First-principles data

DFT-HSE06 gives tetragonal ordered ZnS₀.₇₅Se₀.₂₅ (P4̄m2, no. 115) (remark: without LO-TO splitting) a highest-frequency Γ mode without LO–TO splitting of 329 cm-1.

DFT (LDA) gives cubic AsRuTa (F4̄3m, no. 216) (remark: without LO-TO splitting) a highest-frequency Γ mode without LO–TO splitting of 253 cm-1.

DFT-PBEsol predicts that tetragonal CuNi₃ (P4/mmm, no. 123) (remark: without LO-TO splitting) has a highest-frequency Γ mode without LO–TO splitting of 298 cm-1.

PET-OMat-S (machine-learned potential) predicts that cubic AlCu₂Ti (Fm3̄m, no. 225) (-1.6% biaxial strain in the (001) plane) (remark: without LO-TO splitting) has a highest-frequency Γ mode without LO–TO splitting of 294 cm-1.

DFT-r2SCAN predicts that rhombohedral AlInO₆SnSr (R3, no. 146) (+2% biaxial strain in the (11-20) plane, other dimensions held) (remark: without LO-TO splitting) has a highest-frequency Γ mode without LO–TO splitting of 582 cm-1.

DFT-r2SCAN gives rhombohedral GePd₅ (R32, no. 155) (on the lattice of Pd5Sn) (remark: without LO-TO splitting) a highest-frequency Γ mode without LO–TO splitting of 193 cm-1.

DFT-PBEsol gives tetragonal HfMoN (P4/nmm, no. 129) (remark: without LO-TO splitting) a highest-frequency Γ mode without LO–TO splitting of 580 cm-1.

DFT-PBEsol gives LiNbO3-type ZnGeO3 (R3c) (+5.4% shear strain between [1-100] and [11-20]) (remark: without LO-TO splitting) a highest-frequency Γ mode without LO–TO splitting of 720 cm-1.